Calculated properties

Compound, Case, Method, Remark, "Adsorption energy relative to half a free dimethylaluminum chloride molecule, [AlMe2Cl]2 [eV]"
"AlMe2Cl adsorbed on hydroxylated monoclinic ZrO2(001), with 7.5 bridging OH per nm²", "adsorbed as the whole molecule, 0.93 per square nanometre", RPBE-D3//r²SCAN+rVV10, not checked against measurements, -1.14